DFT results

According to r²SCAN+rVV10, ordered AlSb0.5As0.5 (P-4m2, No. 115) has a specific heat c at room temperature of 0.358 J/(g K). According to r²SCAN+SOC, Ba2Cu2HfS5 (C2/m, No. 12) (remark: The undoped crystal's own electrons and holes change the coefficient by 10 μV/K or more up to 10¹⁹ per cm³ at 600 K and up to 10²⁰ at 900 K, and the second set's often at heavier doping and lower temperature too. Those values, of which some even have their sign reversed, hang on the gap, and on giving electrons and holes the same relaxation time. r2SCAN usually makes a gap too narrow. HSE06 gives these bands a gap of 1.07 eV) has an intrinsic carrier concentration at room temperature of 6.5e+15 cm⁻³, an intrinsic carrier concentration at 600 K of 1.2e+18 cm⁻³ and an intrinsic carrier concentration at 900 K of 1e+19 cm⁻³.